DFT results

Q: What does r2SCAN meta-GGA give for SnZn₂AuCa (space group I4mm, #107)?
A: The density of states within about 0.2 eV of the Fermi level is 0.397 states/eV per atom, the Drude plasma energy (mean over directions) is 6.099 eV, the Drude plasma energy (in the basal plane) is 5.728 eV, the Drude plasma energy (along c) is 6.781 eV, the resistivity times mean free path, ρλ (mean over directions) is 12.12 10⁻¹⁶ Ω m² and the resistivity times mean free path, ρλ (in the basal plane) is 12.64 10⁻¹⁶ Ω m².

Q: What does r2SCAN meta-GGA give for Ga₃Zn₃Sb₂AsS₃ (space group Cm, #8)?
A: The density is 4.863 g/cm³, the mean distance to the nearest neighbour is 2.413 Å, the lattice constant a is 7.024 Å, the lattice constant b is 12.17 Å, the lattice constant c is 6.954 Å and the β of the conventional cell is 109.6 °.

Task: estimate the BEEF-vdW result for PbSnNb₁₀ (space group C2/m, #12).
Answer: computed band gap 0.00 eV

Task: estimate the SevenNet-l3i5 (machine-learned potential) result for CaCrOSe (space group Pmn21) (on the lattice of CaCrOS) (remark: doubtful: it relaxed to a cell whose proportions differ from the given one's by over 8%).
Answer: highest zone-centre vibration of the computed cell 420.7 cm⁻¹

Task: estimate the rVV10 result for Pd₂TiMg (space group Fm3̄m, #225).
Answer: volume 16.2 Å³ per atom

Q: What does HSE06 hybrid DFT give for TiAg₂CaS₄ (space group I4̄, #82)?
A: The computed band gap is 2.33 eV.

Q: What does rVV10 give for tetradymite Bi₂Te₂S (-3% uniaxial strain parallel to [112̄0])?
A: The lowest optical phonon at the zone centre (negative if imaginary) is 35.06 cm⁻¹.

Q: What does HSE06+BSE give for HgCa₃F₈ (space group Pm3̄m, #221)?
A: The binding energy of the lowest direct exciton is 1.941 eV and the refractive index at 589 nm with excitons is 1.606.